{"compound": "isolated neutral As–Hg atom pair", "system": "lowest state found, repulsive part of V(R), classical collision of moving Hg with stationary As, lab-frame projectile energy", "method": "scalar-relativistic r²SCAN", "remark": "not checked against measurements", "elastic stopping cross section at 368 eV [eV Å²]": 712, "elastic stopping cross section at 1103 eV [eV Å²]": 1400, "elastic stopping cross section at 3677 eV [eV Å²]": 2660, "elastic stopping cross section at 11032 eV [eV Å²]": 4390}
{"compound": "amorphous oxide with a metal composition of In:Ga:Zn = 4:2:3", "system": "In atom (bonded to 5 O; 2.78 Å from the defect) at interstitial H (charge -1; as H on metal; nearest metals In at 1.8 Å, Zn at 2.3 Å, In at 2.8 Å, Zn at 3.0 Å and Zn at 3.1 Å)", "method": "DFT (r2SCAN)", "remark": "such values missed their lab check, which had only other elements; a learned potential made the glass; usually not the lowest form at this charge", "¹¹⁵In quadrupolar coupling constant C_Q [MHz]": 119, "asymmetry ηQ of the quadrupole coupling tensor": 0.59}
{"compound": "wurtzite AlN with Y on 41.7% of the cation sites", "system": "stress-free, one quasi-random Al28Y20N48 cell", "method": "DFT (r2SCAN)", "remark": "the same calculation in r2SCAN+rVV10 missed its lab check", "square of the thickness-mode electromechanical coupling factor kt [%]": 16.7}
{"compound": "the gas-phase silylation CuCl + SiH4 → Cu(SiH3) + HCl", "method": "transition-state theory with Eckart tunneling on PW6B95-D3(BJ)//ωB97X-D3(BJ)", "remark": "not checked against measurements", "log10 of the high-pressure-limit rate constant (cm³ molecule⁻¹ s⁻¹) at 100 °C": -23.1, "log10 of the high-pressure-limit rate constant (cm³ molecule⁻¹ s⁻¹) at 200 °C": -20.7, "log10 of the high-pressure-limit rate constant (cm³ molecule⁻¹ s⁻¹) at 300 °C": -19.1, "log10 of the high-pressure-limit rate constant (cm³ molecule⁻¹ s⁻¹) at 400 °C": -17.9}